Pr2PdSi3 [P6/mmm, No. 191]; r2SCAN; E_form: -0.96 eV/atom
As2SO6 [P21212]; HSE06+D3; E_form: -1.26 eV/atom; vs measured: As2SO6 (phase not stated): formation enthalpy -1.3754 eV/atom (298.15 K)
CaZrSb [P4/nmm, No. 129]; r2SCAN; E_form: -0.92 eV/atom
KLiTe [P4/nmm, No. 129]; rev-vdW-DF2; E_form: -1.11 eV/atom
BaAu2Cd3 [C2/m, No. 12]; r2SCAN; E_form: -0.46 eV/atom
Na2SiS3 [Cc]; r²SCAN+rVV10; E_form: -1.16 eV/atom
Ce2FeRu3 [R-3m, No. 166]; r2SCAN; E_form: -0.28 eV/atom
Sc5Zr4N10 [C2/m, No. 12]; r2SCAN; E_form: -2.00 eV/atom
Cu2InAlS4 [I-42m]; r2SCAN; E_form: -0.81 eV/atom
YAg4Al2 [I4/mmm]; r2SCAN; E_form: -0.25 eV/atom
Li3Nb4O12 [P1]; r2SCAN; E_form: -2.66 eV/atom
KCuSc2Se4 [Cmcm]; HSE06; E_form: -1.55 eV/atom